Simulation summary

## intermediate in the aqueous cleavage of the Si-Si bond of Si(OH)3-SiH3 (a cluster model of silicon) by HF, 3 further explicit waters, etchant at 1 mol/L, associative path; at this point: adduct
ωB97M-V/SMD//B3LYP-D4 results
Si-Si Wiberg bond order (bond to the leaving group): 0.87
intrinsic atomic orbital charge on the central Si: 1.56 e
intrinsic atomic orbital charge on the leaving Si: 0.27 e
Si-F Wiberg bond order (new bond): 0.45